First-principles data

zinc-blende cadmium telluride, complex of Na incorporated on the Cd sublattice and a H interstitial defect, charge 0, C3v symmetry, local vibrational mode: the highest of 4, mainly a stretch of Te-H by r2SCAN -> anharmonic fundamental wavenumber (along this mode alone) 1996 cm-1, anharmonic first-overtone wavenumber 3905 cm-1, anharmonic fundamental wavenumber (with D in place of H) 1435 cm-1, anharmonic H/D wavenumber ratio 1.391, anharmonic change of the wavenumber (from the harmonic one) -4.1 %
cubic Y2O3 in Ia-3, Si on Y's site next to interstitial H, charge 0, C3 symmetry, local vibrational mode: the highest of 4, mainly a stretch of Si-H by r2SCAN (remark: the structure may be metastable in r2SCAN) -> anharmonic fundamental wavenumber (along this mode alone) 2261 cm-1, anharmonic first-overtone wavenumber 4440 cm-1, anharmonic fundamental wavenumber (with D in place of H) 1643 cm-1, anharmonic H/D wavenumber ratio 1.376, anharmonic change of the wavenumber (from the harmonic one) -3.5 %